[vdW-DF-C09] PdCu4 in #87, [001] axis strained uniaxially by +1.5%: computed electronic band gap = 0.00 eV